* O vacancy with added Cl near the amorphous SiO2/amorphous InGaZnO4 interface (model 2), 0.4 Å into the amorphous SiO2 from interface 1: r2SCAN (remark: one site in one model; shallow levels aren't counted; includes a wider rearrangement of the stack) stable charge q between the valence and conduction band edges of a-InGaZnO4 1 e
* interstitial H near the interface of amorphous Al2O3 on amorphous InGaZnO4, 5.2 Å into the amorphous Al2O3 from interface 2, bonded to 1 O at charge +1, bonded to 3 Al at charge -1: TASK (remark: one site in one model; shallow levels aren't counted) stable charge q between the valence and conduction band edges of a-InGaZnO4 1 e
* Si_Ga near the a-HfO2/a-InGaZnO4 interface, 2.8 Å into the amorphous InGaZnO4 from interface 1: r2SCAN (remark: one site in one model; shallow levels aren't counted) stable charge q between the valence and conduction band edges of a-InGaZnO4 1 e